Computed values

ZrSi$_{2}$ (space group #63), germanium diffusion by exchange with a vacancy, on Si's site, paired with a vacancy of Si, axes c < a < b by RPBE on r2SCAN geometries (remark: the same calculation in r2SCAN missed its lab check) → activation energy of diffusion at a fixed vacancy concentration 1.06 eV